Calculated properties

Q: What does rVV10 give for C5H11NO2 [P21/c] (at 4 GPa) (remark: doubtful)?
A: The m_h* (harmonic average over directions) is 3.237 m_e.